{"formula": "amorphous InGaZnO4 (cooled at 270 K/ps)", "case": "In atom (bonded to 6 O at 2.05 to 2.32 Å), defect-free, quenched sample 6", "xc": "HSE06 on r2SCAN geometries", "remark": "such values missed their lab check, which had only other elements; a learned potential made the glass", "quadrupole coupling C_Q of ¹¹⁵In [MHz]": 192}
{"formula": "amorphous Si3N4 with 4.3 NH2 and 4.3 NH per nm²", "case": "reaction Mo(NMe2)4 → MoC8H24N4* (in which the surface's N-Si bond parts; Mo(NMe2)4 = tetrakis(dimethylamido)molybdenum), 1.16 nm² cell", "xc": "ωB97M-V//r2SCAN+rVV10", "remark": "r2SCAN+rVV10 missed its lab check on barriers; a structure isn't fully relaxed; its edge-sharing tetrahedra may be unusually reactive; one patch of a glass that a learned potential made; the adsorbed and transition states count from slightly different forms of the surface; the slab has a lower form", "activation barrier (from the adsorbed state) [eV]": 1.42}
{"formula": "α-cristobalite SiO2(101) with 4.9 single silanols per nm²", "case": "Mg atom (in C5H5Mg; bonded to 5 C, and to 2 O of the surface) of the adsorbed product of the step O-H* + MgCp2 → O-Mg(C5H5)* + CpH, coverage 0.61 per nm²", "xc": "r2SCAN+rVV10", "remark": "the product may have lower forms", "shortest bond length Mg-C [Å]": 2.32, "longest bond length Mg-C [Å]": 2.34, "shortest bond length Mg-O (to the surface) [Å]": 1.90, "longest bond length Mg-O (to the surface) [Å]": 2.09, "height above the adsorbate-free surface's top heavy atom [Å]": 0.9}
{"formula": "bare (001) surface of monoclinic HfO2", "case": "surface O atom (bonded to 4 Hf; 2.8 Å below the adsorbate-free surface's top heavy atom) beside reacted H2O (split into OH (on Hf) and H (on O)), adsorbed at a surface density of 0.95 × 10¹⁴ per cm²", "xc": "r2SCAN ΔSCF on r2SCAN+rVV10 geometries", "remark": "its lab check passed, but had no case like this; the surface is metastable, as it has a lower form; other products may be lower", "core-level O 1s binding energy (from the vacuum level of the adsorbate-free surface, calibrated to one measured line) [eV]": 536.28, "core-level O 1s binding-energy shift (relative to the substrate's own line) [eV]": 0.24, "initial-state part of the O 1s shift (relative to the substrate's own line) [eV]": 0.18, "final-state (screening) part of the O 1s shift (relative to the substrate's own line) [eV]": 0.06}
{"formula": "La5Ni6In11", "sg": "Cmmm", "case": "r2SCAN structure, axes c < a < b", "xc": "r²SCAN", "ballistic conductance per area (across the (001) plane) [×10¹⁵ S/m²]": 0.255, "ballistic conductance per area (across the (100) plane) [×10¹⁵ S/m²]": 0.112, "ballistic conductance per area (across the (010) plane) [×10¹⁵ S/m²]": 0.113, "ballistic conductance per area (across the (110) plane) [×10¹⁵ S/m²]": 0.114, "ballistic conductance per area (across the (101) plane) [×10¹⁵ S/m²]": 0.249, "ballistic conductance per area (across the (011) plane) [×10¹⁵ S/m²]": 0.249}
{"formula": "silicon", "sg": "Fd-3m", "case": "struck Si lattice atom, E_PKA = 27.1 eV, one run, T = 0 K, 144 atoms, CN = 4 (Si), initial velocity along [-0.04 -0.73 1], 35° off the PKA→bonded neighbor vector, impact parameter b = 0.6 Å to Si 3.8 Å ahead", "xc": "r²SCAN", "remark": "not checked against measurements", "potential energy over the perfect crystal's (at the trajectory's highest frame) [eV]": 23.41}
{"formula": "the reaction MoBr4* + Zn* → MoBr3* + ZnBr* on Mo(110) precovered with 14.3 Zn per nm²", "case": "1.12 nm² cell", "xc": "harmonic transition-state theory on rev-vdW-DF2", "remark": "this method missed its lab check on clean surfaces' barriers; the barrier may be too low, as DFT didn't follow the whole path; DFT didn't follow the whole path; may be too fast, as any rise to the separated fragments isn't counted", "log10 of the forward rate constant in s⁻¹ (200 °C, per site at unit coverages)": 11.3, "log10 of the forward rate constant in s⁻¹ (300 °C, per site at unit coverages)": 11.6, "log10 of the forward rate constant in s⁻¹ (400 °C, per site at unit coverages)": 11.8}
{"formula": "layered hexagonal GaN doped with 16.7 cat% In, held flat", "case": "cell and ions relaxed to zero stress, single Ga40In8N48 SQS cell", "xc": "HSE06 on r2SCAN+rVV10 geometries", "remark": "not checked against measurements", "highest filled level relative to the wurtzite phase's (aligned at the anions) [eV]": 0.32, "lowest empty level relative to the wurtzite phase's (aligned at the anions) [eV]": -0.01}